DFT results

PET-OMat-S (machine-learned potential) predicts that Fe2CoPd (space group P4/mmm) has an elastic stiffness coefficient c44 of 106.7 GPa, a Poisson's ratio νH in the Hill approximation of 0.331, a longitudinal sound velocity vl (polycrystalline) of 4.939 km/s, a transverse acoustic velocity vT in polycrystalline form of 2.482 km/s and an elastic-constant Debye temperature TD of 355.4 K.

PET-OMat-S (machine-learned potential) gives IrPtCu (space group P3m1) an elastic stiffness coefficient c44 of 76.85 GPa, a Poisson's ratio νH in the Hill approximation of 0.319, a longitudinal sound velocity vl (polycrystalline) of 4.526 km/s, a transverse acoustic velocity vT in polycrystalline form of 2.335 km/s and an elastic-constant Debye temperature TD of 321.9 K.

PET-OMat-S (machine-learned potential) gives In5PAs2Sb2 (space group R3m, no. 160) an elastic stiffness coefficient c44 of 19.38 GPa, a Poisson's ratio νH in the Hill approximation of 0.289, a hardness (Vickers, empirical estimate) of 3.199 GPa, a longitudinal sound velocity vl (polycrystalline) of 3.692 km/s, a transverse acoustic velocity vT in polycrystalline form of 2.012 km/s and an elastic-constant Debye temperature TD of 211.2 K.

PET-MAD-S 1.6 (machine-learned potential) predicts that In2NAs (space group P-4m2, no. 115) (same cell size and shape as In2NP) has an elastic stiffness coefficient c44 of 32.61 GPa, a Poisson's ratio νH in the Hill approximation of 0.373, a longitudinal sound velocity vl (polycrystalline) of 4.784 km/s, a transverse acoustic velocity vT in polycrystalline form of 2.154 km/s and an elastic-constant Debye temperature TD of 265.8 K.

GFN1-xTB (tight binding) predicts that Al6P2NAs3 (space group P31m, no. 157) has an elastic stiffness coefficient c44 of 25.50 GPa, a Poisson's ratio νH in the Hill approximation of 0.307, a hardness (Vickers, empirical estimate) of 4.743 GPa, a longitudinal sound velocity vl (polycrystalline) of 5.874 km/s, a transverse acoustic velocity vT in polycrystalline form of 3.102 km/s and an elastic-constant Debye temperature TD of 382.9 K.

MACE-MPA-0 (machine-learned potential) gives Mn2Al2PbSn (space group P4mm, no. 99) an elastic stiffness coefficient c44 of 37.31 GPa, a Poisson's ratio νH in the Hill approximation of 0.260, a longitudinal sound velocity vl (polycrystalline) of 3.958 km/s, a transverse acoustic velocity vT in polycrystalline form of 2.254 km/s and an elastic-constant Debye temperature TD of 282.7 K.

PET-OMat-S (machine-learned potential) predicts that Ga3SbAs2 (space group P3m1, no. 156) has an elastic stiffness coefficient c44 of 30.05 GPa.

SevenNet-l3i5 (machine-learned potential) gives ScGaO3 (space group R32, no. 155) an elastic stiffness coefficient c44 of 66.66 GPa, a Poisson's ratio νH in the Hill approximation of 0.320, a longitudinal sound velocity vl (polycrystalline) of 7.566 km/s, a transverse acoustic velocity vT in polycrystalline form of 3.897 km/s and an elastic-constant Debye temperature TD of 583.9 K.